Calculations on the gas-phase dissociative electron attachment e⁻ + Hacnac → CH3NHC(CH)CH3⁻ + CH3CO (parent molecule: 4-methylamino-3-penten-2-one) with ωB97M-V//ωB97X-D3(BJ) (remark: not checked against measurements) yield a thermochemical onset at 0 K of 3.78 eV.